crystal	symmetry	system	theory	vacuum work function [eV]	lab value
(111) Zr₂NbAl surface	Cmcm	-	r2SCAN meta-GGA	3.55	-
(0001) ZnPt₂Te₂ surface	R-3m	-	r2SCAN+rVV10	4.42	-
(100) Pd₁₉Pt₂Au₆O₃₀ surface	Cmmm	-	r2SCAN meta-GGA	5.54	-
(112) Ca₂YC₆ surface	C2/m	-	r2SCAN meta-GGA	2.84	-
(100) Sc₆Ag₅ surface	Immm	-	r2SCAN meta-GGA	3.56	-
Co4Be2Ge3	R-3m	(0001) surface, no spin	r2SCAN meta-GGA	4.94	-
(110) fluorite-type CoSi₂ surface	-	without spin polarization	r2SCAN meta-GGA	5.00	CoSi2 (Fm-3m): work function 4.4 eV
Co7Pt6	R-3m	(20-25) surface	r2SCAN meta-GGA	4.90	-
(01-12) ScHfNb₄ surface	P-3m1	-	DFT (PBEsol)	4.28	-
(301) Zr₂N surface	P4₂/mnm	-	DFT (PBEsol)	3.15	-
(102) Ni₃Si₂ surface	Pmmn	without spin polarization	r2SCAN meta-GGA	4.92	-
(001) Pd₂AgSi₃Sb₂P₆ surface	I-42m	-	DFT (PBEsol)	4.70	-
(10-1) NbAs₂ surface	C2/m	-	r2SCAN meta-GGA	5.11	-
Sc3AlN	Pm-3m	(210) surface	r2SCAN meta-GGA	3.28	-
AlHf6N4	R-3m	(01-15) surface	DFT (PBEsol)	3.50	-
(10-17) TbThSe₂ surface	R-3m	-	DFT (PBEsol)	3.17	-